Simulation summary

Li2CdSiSeSTe2 [Cm] / HISS (remark: doubtful: it includes the strain energy of another functional's geometry) / mixing enthalpy with respect to Fmm2 Li₂CdSiSe₂Te₂ and Fmm2 Li₂CdSiS₂Te₂ -1.330 meV per atom